First-principles data

We ran GGA-PBEsol on AlGa3P2Sb2 (C2, #5) (-2% (100) biaxial strain) and found that its calculated band gap is 0.94 eV.